Simulation summary

With PBE, we obtain for VFeRu2 (space group Fm-3m) a net magnetization of 1.10 μ_B/atom. With r2SCAN, we obtain for TaMnFe2 (space group Fm-3m) an E_f of 0.04 eV atom⁻¹.